Computed values

r2SCAN+rVV10 run on a shorted capacitor of polar (Pca21) Hf0.5Zr0.5O2 (001) between RuAl(110) electrodes, 8 cation planes thick, ordered alloy, CsCl-type RuAl strained to fit the film, abrupt single-domain model, polarization counted from cubic fluorite, with 1/2 O added for each outermost cation at its top interface, polarized away from the top interface (remark: not checked against measurements) finished: out-of-plane polarization in the film's middle as a share of the bulk's = 100 %